First-principles data

hcp Ru in P63/mmc, (10-10) surface, 9.3 Å film by r²SCAN → electron work function 4.74 eV [experiment: work function 4.6 eV (single crystal, (10-10) face, recommended from several methods)]